{"compound": "θ-Al2O3", "space_group": "C2/m", "system": "Si on Al's site next to interstitial H, charge +1, spin 1/2, on the Al site with 4 O at a mean 1.77 Å, about C1 symmetry, nucleus: H with 1 O at 1.41 Å, part of the defect and with the most spin", "method": "HSE", "remark": "this charge is never the stable one", "isotropic ¹H hyperfine coupling a [MHz]": 731, "axial ¹H hyperfine coupling b (A∥ = a + 2b) [MHz]": 14.7, "net spin on the atom (in its Voronoi cell) [electrons]": 0.470, "net s spin on the atom (in its PAW sphere) [electrons]": 0.189, "net p spin on the atom (in its PAW sphere) [electrons]": 0.011}
{"compound": "zircon (ZrSiO4)", "system": "H_i, charge 0, spin 1/2, about C1 symmetry, nucleus: H with 1 O at 0.99 Å and 1 Zr at 2.53 Å, part of the defect, 2.53 Å from the atom with the most spin", "method": "HSE", "remark": "this charge is never the stable one", "isotropic ¹H hyperfine coupling a [MHz]": 6.47, "axial ¹H hyperfine coupling b (A∥ = a + 2b) [MHz]": 4.77, "net spin on the atom (in its Voronoi cell) [electrons]": 0.020, "net s spin on the atom (in its PAW sphere) [electrons]": 0.001, "net p spin on the atom (in its PAW sphere) [electrons]": 0.001}
{"compound": "ferroelectric orthorhombic HfO2", "system": "(Al_Hf–H_i) defect complex, charge +1, spin 1/2, about C1 symmetry, nucleus: H with 1 O at 0.98 Å and 1 Hf at 2.45 Å, part of the defect, 3.33 Å from the atom with the most spin", "method": "r2SCAN on HSE06 geometries", "remark": "a lower, rearranged state exists; the electron may be partly the host's own", "isotropic ¹H hyperfine coupling a [MHz]": 0.01, "axial ¹H hyperfine coupling b (A∥ = a + 2b) [MHz]": 1.95, "net spin on the atom (in its Voronoi cell) [electrons]": 0.002}